At the HISS level, the neutral $\mathrm{V_{Cu}}$ defect (next to 10 Cu) in triclinic Cu$_{11}$CaSi (No. 2) (simulation box of 26 atoms) shows a density of states N(E) averaged over approximately E$_F$ ± 0.4 eV of 0.229 states/eV per atom.

At the BEEF-vdW level, the $\mathrm{Si_{V}}$ defect in A15 PdV$_3$ (1 of 24 replaced) shows a density of states N(E) averaged over approximately E$_F$ ± 0.4 eV of 1.276 states/eV per atom.

At the PBEsol level, Sc substituting for Sn in A15 V3Sn (Pm-3n) (1 in 8) shows a density of states N(E) averaged over approximately E$_F$ ± 0.4 eV of 1.317 states/eV per atom.

At the PBEsol level, hexagonal Ti$_6$BSb$_2$ (No. 189) shows a density of states N(E) averaged over approximately E$_F$ ± 0.4 eV of 0.678 states/eV per atom.

At the LDA level, tetragonal GeP shows a density of states N(E) averaged over approximately E$_F$ ± 0.4 eV of 0.256 states/eV per atom.

According to r²SCAN+D3(BJ)-ATM+SOC, 1T-TaS$_2$ has a density of states N(E) averaged over approximately E$_F$ ± 0.4 eV of 0.460 states/eV per atom.

According to r²SCAN+rVV10, Ca3Pd4Al4 (I-42m) has a density of states N(E) averaged over approximately E$_F$ ± 0.4 eV of 0.456 states/eV per atom.

According to HSE06, the neutral $\mathrm{La_{Ca}}$ defect in tetragonal ZnLa$_2$Ca (No. 99) (simulation box of 32 atoms) has a density of states N(E) averaged over approximately E$_F$ ± 0.4 eV of 0.948 states/eV per atom.

At the rev-vdW-DF2 level, ZrPtS3Te (P3m1) (remark: doubtful: it relaxed to a cell whose proportions differ from the given one's by over 8%) shows a density of states N(E) averaged over approximately E$_F$ ± 0.4 eV of 0.266 states/eV per atom.

According to HSE06, the neutral $\mathrm{H_{i}}$ defect in tetragonal GaY$_2$Si$_2$ (No. 127) (simulation box of 30 atoms) has a density of states N(E) averaged over approximately E$_F$ ± 0.4 eV of 0.300 states/eV per atom.

At the PBEsol level, the neutral $\mathrm{V_{Zn}}$ defect in tetragonal ZnRh$_9$Ti$_2$ (No. 123) (simulation box of 48 atoms) shows a density of states N(E) averaged over approximately E$_F$ ± 0.4 eV of 0.942 states/eV per atom.

According to HSE06, Ca substituting for Mg in Ba2MgAg2 (P4/mbm) (1 in 6) has a density of states N(E) averaged over approximately E$_F$ ± 0.4 eV of 0.615 states/eV per atom.